r2SCAN+rVV10 gives acetic acid adsorbed on Si0.5Ge0.5(100), with OH on each dimer's Si and H on its Ge, on alternate sides of the row (coverage 0.82 per nm², intact) (remark: one random arrangement of the alloy; at best metastable, as a reacted form is lower in r2SCAN+rVV10) a deformation energy of the surface of 0.14 eV, a deformation energy of the adsorbate of 0.07 eV, an interaction energy of the deformed adsorbate and surface of -1.13 eV and a nonlocal dispersion term of the adsorption energy of -0.19 eV.
r2SCAN+rVV10 predicts that initially bare bixbyite In2O3(111), after replacing 1.7 O per nm² by S (1.78 nm² surface cell) has a number of broken back bonds in the cell of 0.0.
rev-vdW-DF2 predicts that an ordered monolayer of the carboxylic acid C5H10O2 (R-COOH → RCOO* + ½ H2, R = butyl) on clean Ag(111) single-crystal surface (coverage 4.63 molecules nm⁻², 1 per surface cell) (remark: not checked against measurements) has a reaction energy per molecule (from the uncoated surface and the gas, negative if favourable) of -0.47 eV, a reaction energy per area (from the uncoated surface and the gas, negative if favourable) of -2.2 eV/nm² and a work function of the uncoated surface of 4.77 eV.
r2SCAN+rVV10 gives the reaction Ru(C6H6)(chd) → C12H13Ru* + H* (by C-H scission; Ru(C6H6)(chd) = (benzene)(1,3-cyclohexadiene)ruthenium) at a full inhibitor layer of (dimethylamino)trimethylsilane (bound by SiMe3(NMe2) → SiC5H14N* + ½ H2; 1.9 per nm²), less one molecule per cell, on bare Ru(0001) (1.57 nm² cell) a reacting C-H distance at the transition state of 1.42 Å, a reacting H-Ru distance at the transition state of 1.73 Å and a reacting C-Ru distance at the transition state of 2.14 Å.
r2SCAN+rVV10 gives the reaction Si-O + H2O → Si-OH + H-O of one molecule with one Si-O bond in amorphous SiOCN with 11% H (modelled as Si40O40N18C10H14) (at one 1.66 Å bond picked as typical, with the attacked Si bonded to 2 O, 1 N and 1 C, and the leaving O to 2 Si at an angle of 120° to the bond, in the product) (remark: the glass is a bond-switching model; the attacked bond doesn't fully break) a distance from the attacked Si to the leaving O of 1.91 Å, a distance from the attacked Si to the molecule's O of 1.68 Å, a distance from the molecule's O to the transferred H of 2.53 Å and a distance from the leaving O to the transferred H of 0.97 Å.
r2SCAN (VASP) predicts that He interstitial at the (111) intrinsic stacking fault in cubic SiC (silicon carbide) in F-43m (q = 0) has a Bader charge of He (on the lowest site in the fault) of -0.1 e, a shortest He-Si distance (on the lowest site in the fault) of 2.012 Å, a Bader charge of He (far from the fault) of -0.1 e, a shortest He-Si distance (far from the fault) of 1.943 Å and a relaxation volume (far from the fault) of 3.8 Å³.
PBE0-D3(BJ)//ωB97X-D3(BJ) gives the gas-phase dissociative ionization e⁻ + BMe2(O2CH) → BMe2⁺ + O2CH + 2 e⁻ (remark: not checked against measurements) a thermochemical threshold energy at 0 K of 11.54 eV.
r2SCAN on r2SCAN+rVV10 geometries predicts that a surface O atom (bonded to H and Si, and to Zr of the adsorbate; 0.3 Å below the adsorbate-free surface's top heavy atom) beside intact adsorbed ZrCl4 on OH-terminated α-cristobalite SiO2(101) bearing 4.9 single Si–OH groups per square nanometer (at a coverage of 0.61/nm²) has a Bader charge of O (ground state) of -1.47 e and a Bader charge of O (with the core hole, counting its charge) of -0.95 e.